DFT results

r²SCAN+rVV10 predicts that Mg2BeTe3 (Cmc21) has a ΔH_f of -0.81 eV atom⁻¹.
a fit to the RPA's screening (on r²SCAN's bands) predicts that cubic perovskite SrGeO3 has a screening wave vector of 1.50 Å⁻¹.
r²SCAN gives LiB3N (P21/c) an atomic volume of 8.1 Å³/atom.
r²SCAN predicts that cubic Sc6Hf2N7 (Fm-3m, no. 225) has an atomic volume of 12.2 Å³/atom.